DFT results

| compound | system | functional | remark | result |
|---|---|---|---|---|
| gaseous Ru(PH3) | name: (phosphine)ruthenium | ωB97M-V//ωB97X-D3(BJ) | a ground state's spin is unsure; spin-contaminated | Ru 4d share of the extra electron's orbital in the relaxed anion 99 %; root-mean-square radius of the extra electron's orbital in the relaxed anion 1.1 Å |
| gaseous RuF2Cl2 | name: dichlorodifluororuthenium | ωB97M-V//ωB97X-D3(BJ) | - | Ru 4d share of the extra electron's orbital in the relaxed anion 80 %; Ru 5s share of the extra electron's orbital in the relaxed anion 12 %; Cl 3p share of the extra electron's orbital in the relaxed anion 6 %; root-mean-square radius of the extra electron's orbital in the relaxed anion 1.2 Å |